Compound, Space group, Functional, Remark, Result
disodium sulfite, P-3, HSE, -, theoretical minimum direct band gap 6.73 eV
BeLiAs, P6_3mc, HSE, -, theoretical minimum direct band gap 2.48 eV
Al2RbF7, P2/m, PBE0, -, theoretical minimum direct band gap 10.07 eV; mass per unit volume 3.04 g/cm3; energy above the convex hull of competing phases 25 meV per atom
Hf2ON2, Pbcn, HSE, -, theoretical minimum direct band gap 3.04 eV
LiAlH4, I41/a, r²SCAN, -, theoretical minimum direct band gap 4.56 eV
Zr3PrF15, R3m, GGA-PBE, 4f levels left out, theoretical minimum direct band gap 5.98 eV
TcSrO3, Pnma, r²SCAN, -, theoretical minimum direct band gap 1.44 eV
KSbAs2O8, R-3, r²SCAN, -, theoretical minimum direct band gap 3.44 eV
GaCuLa2O6, P2_1/c, r²SCAN, -, theoretical minimum direct band gap 0.69 eV
BNI, Aem2, HSE, -, theoretical minimum direct band gap 1.50 eV; theoretical SOC-corrected band gap 1.37 eV
IrLiTe2, R-3m, HSE, -, theoretical minimum direct band gap 1.61 eV
Ca3CdO4, Cmmm, HSE, -, theoretical minimum direct band gap 4.48 eV
In3CrTe5, P3m1, r2SCAN+rVV10, -, theoretical minimum direct band gap 0.95 eV
BaGeTeO6, P312, HSE, -, theoretical minimum direct band gap 5.19 eV
W2TeSeS2, Pmn2_1, HSE, -, theoretical minimum direct band gap 1.76 eV
ZrBaTeSe2, Pnma, HSE, -, theoretical minimum direct band gap 0.56 eV
Cu2Cs3Br2Cl3, R32, HSE, -, theoretical minimum direct band gap 3.88 eV
LiB3C, Pnma, HSE, -, theoretical minimum direct band gap 2.26 eV
PaInF6, Cmme, HSE, -, theoretical minimum direct band gap 2.74 eV
GaNaTe2, I4/mcm, r2SCANh, -, theoretical minimum direct band gap 1.21 eV; mass per unit volume 4.97 g/cm3
SnRhTiLi, F-43m, HSE, -, theoretical minimum direct band gap 2.08 eV
Tl3K2I7, P2/m, HSE, -, theoretical minimum direct band gap 1.55 eV
InLiCl2, I4/mcm, HSE, -, theoretical minimum direct band gap 0.80 eV
GaInHgSe4, I-4, HSE06+D3, -, theoretical minimum direct band gap 1.72 eV; mass per unit volume 6.44 g/cm3; energy above the convex hull of competing phases -5 meV per atom
layered double perovskite CdCs4Sb2Cl12, -, HSE, -, theoretical minimum direct band gap 3.25 eV
Hf5Sc2O13, P1, HSE, -, theoretical minimum direct band gap 6.18 eV
Rb2NbCl6, I4/mmm, HSE, -, theoretical minimum direct band gap 1.68 eV
LaSeBr, P2_1/c, HSE, -, theoretical minimum direct band gap 3.26 eV
PdSi2Se5, Cm, HSE, -, theoretical minimum direct band gap 2.34 eV
SnSrK2I6, R3, r²SCAN, -, theoretical minimum direct band gap 3.51 eV
CoMnPN3, Cc, HSE, -, theoretical minimum direct band gap 3.02 eV
CuPbO2, Imma, HSE, -, theoretical minimum direct band gap 2.74 eV; mass per unit volume 8.78 g/cm3